Q: What does vdW-DF-cx+SOC give for the tetragonal FeCo₈(1 0 0) surface (I4/mmm) (3.7 Å film) (remark: doubtful: it includes the strain energy of another functional's geometry)?
A: The surface energy γ is 3.08 J/m².

In experiments on Cu (Fm-3m), the mean surface energy is 1.72 J/m² (polycrystal).
Task: estimate the EAM (force field) result for the (0001) surface of Cu (R-3m) (12.4 Å film).
Answer: surface energy γ 1.22 J/m²

Q: What does GGA-PBEsol give for the tetragonal Co₃Ni₂Si₅(1 1 0) surface (P4/mmm) (5.9 Å film)?
A: The surface energy γ is 1.01 J/m².

Q: What does r2SCAN+D3(BJ) give for the (1 1 0) face of monoclinic Lu₂Ge₂O₇ (lutetium pyrogermanate) (C2/m) (16.1 Å film)?
A: The surface energy γ is 1.22 J/m².

Task: estimate the GGA-PBEsol result for the monoclinic Ge₃Se₄(1 1 0) surface (C2/m) (3.6 Å film).
Answer: surface energy γ 0.33 J/m²

Task: estimate the GAM result for the monoclinic Sc₂CoSiGe(0 1 0) surface (C2/m) (7.9 Å film) (remark: doubtful: it includes the strain energy of another functional's geometry).
Answer: surface energy γ 2.13 J/m²

Q: What does LDA give for the hexagonal Li₂ZnSi(0001) surface (P6₃/mmc) (16.3 Å film) (remark: doubtful: it includes the strain energy of another functional's geometry)?
A: The surface energy γ is 0.48 J/m².

Task: estimate the r²SCAN result for the trigonal Cu₂Al(10-10) surface (P-3m1) (3.6 Å film).
Answer: surface energy γ 1.74 J/m²

Q: What does PET-OMAD-S (machine-learned potential) give for the (110) surface of Ir3Rh2 (I4/mmm) (5.7 Å film)?
A: The surface energy γ is 2.89 J/m².

Task: estimate the TM result for the trigonal RbPtO₆I(11-20) surface (P312) (10.4 Å film) (remark: doubtful: it includes the strain energy of another functional's geometry).
Answer: surface energy γ 1.05 J/m²

Q: What does MACE-MPA-0 (machine-learned potential) give for the orthorhombic Ti₃TaW₄(1 0 0) surface (Cmm2) (4.7 Å film)?
A: The surface energy γ is 2.84 J/m².

Task: estimate the PET-OMAD-S (machine-learned potential) result for the (10-10) face of hexagonal TlBr (thallium bromide) (P6₃/mmc) (11.6 Å film).
Answer: surface energy γ 0.12 J/m²

Task: estimate the HSE06 result for the (010) surface of Sc3FeC4 (Immm) (10.8 Å film) (remark: doubtful: it includes the strain energy of another functional's geometry).
Answer: surface energy γ 2.37 J/m²

Experiment gives Se (P3121) a mean surface energy of 0.291 J/m² (sessile drop).
Task: estimate the HSE06 result for the (1 1 1) face of cubic Se (selenium) (Pm-3m) (16.1 Å film) (remark: doubtful: it includes the strain energy of another functional's geometry).
Answer: surface energy γ 0.39 J/m²

Task: estimate the HSE06 result for the (11-20) surface of HgGeS (P3m1) (5.3 Å film) (remark: doubtful: it includes the strain energy of another functional's geometry).
Answer: surface energy γ 0.24 J/m²

Task: estimate the LDA result for the tetragonal Sr₂Cu(1 0 0) surface (I4/mmm) (9.5 Å film) (remark: doubtful: it includes the strain energy of another functional's geometry).
Answer: surface energy γ 0.65 J/m²

Task: estimate the r²SCAN result for the (11-20) surface of VMoMnFeAl (R3m) (6.1 Å film).
Answer: surface energy γ 2.88 J/m²

Task: estimate the GGA-PBEsol result for the (010) surface of Ru2AgCu3 (Amm2) (5.0 Å film).
Answer: surface energy γ 1.71 J/m²

Q: What does GGA-PBEsol give for the rhombohedral MgNi₂In₄(11-20) surface (R-3m) (10.7 Å film)?
A: The surface energy γ is 0.97 J/m².

Task: estimate the GGA-PBEsol result for the cubic TaRuCoGa(1 1 0) surface (F-43m) (6.4 Å film).
Answer: surface energy γ 2.24 J/m²

Q: What does r²SCAN give for the NaCl-type uranium arsenide(0 0 1) surface (11.4 Å film) (remark: doubtful: it includes the strain energy of another functional's geometry)?
A: The surface energy γ is 0.80 J/m².

Task: estimate the r2SCAN+SOC result for the rhombohedral CdInSbS(11-20) surface (R3m) (8.8 Å film) (remark: doubtful: it includes the strain energy of another functional's geometry).
Answer: surface energy γ 0.32 J/m²

Task: estimate the r²SCAN result for the monoclinic LaTl₅Te₄(0 1 0) surface (C2/m) (4.6 Å film).
Answer: surface energy γ 0.26 J/m²

Task: estimate the GGA-PBEsol result for the triclinic LiC₂HO₂(0 1 0) surface (P-1) (14.1 Å film).
Answer: surface energy γ 0.29 J/m²

Task: estimate the HSE06 result for the rhombohedral CsAcS₂(11-20) surface (R-3m) (11.1 Å film).
Answer: surface energy γ 0.59 J/m²

Task: estimate the vdW-DF3-opt1 result for the monoclinic BaSF(1 0 0) surface (C2/m) (11.7 Å film) (remark: doubtful: it includes the strain energy of another functional's geometry).
Answer: surface energy γ 0.80 J/m²

Task: estimate the HSEsol result for the trigonal HfTiN(11-20) surface (P3m1) (6.2 Å film) (remark: doubtful: it includes the strain energy of another functional's geometry).
Answer: surface energy γ 2.57 J/m²

Q: What does r2SCAN+SOC give for the (110) surface of Ca2YZn3 (P4/mmm) (7.6 Å film) (remark: doubtful: it includes the strain energy of another functional's geometry)?
A: The surface energy γ is 0.90 J/m².

Q: What does HSE12s give for the hexagonal Ni₂SnSb(11-20) surface (P-6m2) (5.9 Å film) (remark: doubtful: it includes the strain energy of another functional's geometry)?
A: The surface energy γ is 1.23 J/m².

Q: What does r²SCAN give for the orthorhombic YCoSn(1 0 0) surface (Pnma) (3.6 Å film)?
A: The surface energy γ is 1.24 J/m².

Q: What does MACE-MPA-0 (machine-learned potential) give for the hexagonal NpPd₃(0001) surface (P6₃/mmc) (16.5 Å film)?
A: The surface energy γ is 1.13 J/m².

Task: estimate the PET-OMat-S (machine-learned potential) result for the monoclinic PdAuAg₄(1 0 0) surface (C2/m) (4.3 Å film).
Answer: surface energy γ 0.93 J/m²